Simulation summary

Q: What does HSE06 + spin-orbit coupling give for holes in Ba2LaTaO6 [P21/c]?
A: The Seebeck coefficient at 900 K and a carrier concentration of 1e+18 cm⁻³ is 872 μV/K, the Seebeck coefficient at 900 K and a carrier concentration of 1e+19 cm⁻³ is 673 μV/K, the Seebeck coefficient at 900 K and a carrier concentration of 1e+20 cm⁻³ is 475 μV/K and the Seebeck coefficient at 900 K and a carrier concentration of 1e+21 cm⁻³ is 279 μV/K.

Task: estimate the HSE06 + spin-orbit coupling result for holes in AgBi2S3Cl [P21/m].
Answer: Seebeck coefficient at room temperature and a carrier concentration of 1e+18 cm⁻³ 634 μV/K, Seebeck coefficient at room temperature and a carrier concentration of 1e+19 cm⁻³ 437 μV/K, Seebeck coefficient at room temperature and a carrier concentration of 1e+20 cm⁻³ 250 μV/K and Seebeck coefficient at room temperature and a carrier concentration of 1e+21 cm⁻³ 85 μV/K